Calculations on the aqueous W–O cleavage intermediate of WO₂(OH)-OWO₂OH (cluster model for WO₃) with F⁻ as the attacking species (6 further explicit waters, etchant at 1 mol/L, a path on which the metal first binds the new group; at this point: with the bond whole and a new group other than water on the metal) with B3LYP-D4/C-PCM yield a W–O_LG distance (LG: leaving group) of 1.920 Å, a d(W–F) of the new bond of 2.121 Å and a ∠(new ligand–central atom–leaving group) of 82 °.